First-principles data

r2SCAN predicts that LuAu2O4 [I4_1/a, #88] has a ΔH_f of -1.46 eV per atom.

AM05 gives Ti2NbSiGe5 [C2] (at 4 GPa) a near-Fermi-level density of states (DOS, window half-width ≈ 0.2 eV) of 0.327 states/eV per atom.

r2SCAN gives Hf4Si2CN [P-3m1, #164] a cell volume per atom of 15.1 Å³/atom.

PET-OMAD-S (machine-learned potential) predicts that Au5Sn [R32] (+1.5% shear strain between [0001] and [1-100]) has an energy relative to the unstrained structure of 0.097 meV per atom and a tangential stress of 0.165 GPa.

r2SCAN gives LiS8 [Cm, #8] (P = 1.5 GPa) a cell volume per atom of 20.7 Å³/atom.

PET-OMat-S (machine-learned potential) predicts that Fe3Se2 [Cmcm, #63] has a ΔH_f of 0.04 eV per atom.

LDA (VWN) gives Pb3Be3S2Se4 [Cm, #8] (+1.5% axial strain in the [010] direction) (remark: doubtful) a m_e* of 0.86 m0.

HSE06 gives NaLiZnS2 [P3m1, #156] (+0.75% equibiaxial strain in (0001)) a m_e* of 0.23 m0.

PET-OMAD-S (machine-learned potential) predicts that La3Cd2Sn4 [C2/m, #12] has a cell volume per atom of 28.2 Å³/atom.

MACE-MPA-0 (machine-learned potential) gives Ir4HgTl3 [P4/mmm, #123] a ΔH_f of 0.60 eV per atom.

HSE06 predicts that La2InO2 [I4/mmm, #139] has a cell volume per atom of 24.7 Å³/atom.

SevenNet-0 (machine-learned potential) gives HfMgTi2As2 [I4mm, #107] a cell volume per atom of 17.2 Å³/atom.

HSE06+D3(BJ) gives ZrTeS2 [Pm, #6] (+2% equibiaxial strain in (001)) a computed energy band gap of 0.83 eV.

HSE06 gives MgSn3 [P4/mmm] a computed energy band gap of 0.00 eV.

HSE06 gives Ba2Ag2ZnO2Te2 [I4/mmm] a cell volume per atom of 22.2 Å³/atom.

PBEsol gives TaW4Co4 [I4/mmm, #139] a cell volume per atom of 13.4 Å³/atom.